Computed values

Crystal	Case	Theory	Remark	Result
H-terminated Si(111) with one H per top-layer Si atom	etch step (*Si)SiCl3 + Cl(g) → *Si• + SiCl4(g) (Cl• breaking the last Si-Si back bond; once the site has reacted with 2 HCl), 1.15 nm² cell	rev-vdW-DF2//r2SCAN+rVV10	r2SCAN+rVV10 missed its lab check on barriers; a barrierless path may exist; its electronic state is in doubt; semilocal DFT tends to lower or remove radicals' barriers; the path was followed in a higher electronic state	activation barrier (from the adsorbed state) 0.20 eV; reverse barrier (from the adsorbed products) 2.72 eV; overall barrier (largest rise from any state to a later one, desorption included) 0.33 eV
amorphous SiO2 with 4.1 OH per nm²	etch step (*O)SiF3 + NH3(g) → *OH + SiF3(NH2)(g) (NH3 breaking the last Si-O back bond; once the site has reacted with 2 HF), at the Si that starts bonded to F at 1.56, F at 1.57, F at 1.57 and O at 1.60 Å, whose 1.60 Å bond breaks, 1.45 nm² cell	HSE06-D3(BJ)//r2SCAN+rVV10 with a ωB97M-V cluster correction	r2SCAN+rVV10 missed its lab check on barriers; a higher saddle may lie on the way; one patch of a glass that a learned potential made; one site of one small amorphous model; the surface is metastable, as it has a lower form	activation barrier (from the adsorbed state) 1.77 eV; transition-state energy (relative to the separated reactants) 0.84 eV; reverse barrier (from the adsorbed products) 0.79 eV